Calculated properties

Compound	Space group	System	Method	Result
NpRb3S4	P2/c	237Np Mössbauer parameters	r2SCAN+rVV10	Np IS vs. NpAl2 -20 mm/s
NpMgTlBr6	P-31c	237Np Mössbauer parameters	r²SCAN	Np IS vs. NpAl2 29 mm/s
NpCu2Ra2Se5	C2/m	237Np Mössbauer parameters	r2SCAN+rVV10	Np IS vs. NpAl2 6 mm/s
NpMnKTe3	P21/m	237Np Mössbauer parameters	r2SCAN+rVV10	Np IS vs. NpAl2 22 mm/s
V2NpO6	C2/m	237Np Mössbauer parameters	r²SCAN	Np IS vs. NpAl2 -7 mm/s
Tl3U2NpS6	C2/m	237Np Mössbauer spectrum	r2SCAN+rVV10	Np IS vs. NpAl2 22 mm/s
NpMnO4	Cmmm	237Np Mössbauer parameters	r²SCAN	Np IS vs. NpAl2 -44 mm/s
PuNpCs2Se4	P2/m	237Np Mössbauer parameters	r2SCAN+rVV10	Np IS vs. NpAl2 23 mm/s
NpPb2Tl3Se6	C2/m	237Np Mössbauer parameters	r2SCAN+rVV10	Np IS vs. NpAl2 -11 mm/s
NpIn2TlI6	R3	237Np Mössbauer parameters	r²SCAN	Np IS vs. NpAl2 28 mm/s
NpCsF8	P4/nmm	237Np Mössbauer parameters	r²SCAN	Np IS vs. NpAl2 -79 mm/s; electric quadrupole interaction parameter eQV_zz for neptunium 133.06 mm/s; main component Vzz of the EFG tensor at Np 68.0 ×10²¹ V/m²; asymmetry parameter of the electric field gradient at Np 0.00
NpBaRb2Se4	P2/m	237Np Mössbauer parameters	r2SCAN+rVV10	Np IS vs. NpAl2 2 mm/s
Pb2InNpBr8	P2/m	237Np Mössbauer spectrum	r²SCAN	Np IS vs. NpAl2 30 mm/s
Na2ThNpN4	P2/m	237Np Mössbauer spectrum	r²SCAN	Np IS vs. NpAl2 -44 mm/s
Cs2Pd2NpTe4	C2/m	237Np Mössbauer spectrum	r2SCAN+rVV10	Np IS vs. NpAl2 13 mm/s
NpCe2N4	Pbam	237Np Mössbauer parameters	r²SCAN	Np IS vs. NpAl2 -37 mm/s
CsCuNpTe3	Cmcm	237Np Mössbauer spectrum	r2SCAN+rVV10	Np IS vs. NpAl2 7 mm/s
Np2TlCl7	C2/m	237Np Mössbauer parameters	r²SCAN	Np IS vs. NpAl2 32 mm/s
NpK2I6	R-3	237Np Mössbauer parameters	r2SCAN+rVV10	Np IS vs. NpAl2 1 mm/s
NpSe4Cl6	P-1	237Np Mössbauer parameters	r2SCAN+rVV10	Np IS vs. NpAl2 -6 mm/s
Tl2NpTa3O12	R-3m	237Np Mössbauer spectrum	r²SCAN	Np IS vs. NpAl2 -83 mm/s; electric quadrupole interaction parameter eQV_zz for neptunium -8.60 mm/s; main component Vzz of the EFG tensor at Np -4.40 ×10²¹ V/m²; asymmetry parameter of the electric field gradient at Np 0.00
NpRh3Zn2	P-3m1	237Np Mössbauer spectrum	r²SCAN	Np IS vs. NpAl2 -31 mm/s
NpAg2BaBr8	P-1	237Np Mössbauer parameters	r²SCAN	Np IS vs. NpAl2 -1 mm/s
NpCCl	C2/m	237Np Mössbauer spectrum	r2SCAN+rVV10	Np IS vs. NpAl2 14 mm/s
Na3NpO4(OH)2·2H2O	P21/c	237Np Mössbauer spectrum	r²SCAN	Np IS vs. NpAl2 -79 mm/s; electric quadrupole interaction parameter eQV_zz for neptunium -137.88 mm/s; main component Vzz of the EFG tensor at Np -70.5 ×10²¹ V/m²; asymmetry parameter of the electric field gradient at Np 0.34
NaLi2NpBr8	P-1	237Np Mössbauer spectrum	r²SCAN	Np IS vs. NpAl2 -16 mm/s
InNpO6H2	P-1	237Np Mössbauer parameters	r²SCAN	Np IS vs. NpAl2 -79 mm/s; electric quadrupole interaction parameter eQV_zz for neptunium -119.36 mm/s; main component Vzz of the EFG tensor at Np -61.0 ×10²¹ V/m²; asymmetry parameter of the electric field gradient at Np 0.37
NpRb2CsCl6	P21/c	237Np Mössbauer parameters	r²SCAN	Np IS vs. NpAl2 30 mm/s
Cs3NpF7	Cm	237Np Mössbauer spectrum	r²SCAN	Np IS vs. NpAl2 -6 mm/s
Hf2NpCa3N6	C2/m	237Np Mössbauer parameters	r²SCAN	Np IS vs. NpAl2 -16 mm/s
PuNp6N12	R-3	237Np Mössbauer parameters	r²SCAN	Np IS vs. NpAl2 -28 mm/s
NpCs2Br4Cl2	C2/m	237Np Mössbauer parameters	r²SCAN	Np IS vs. NpAl2 -3 mm/s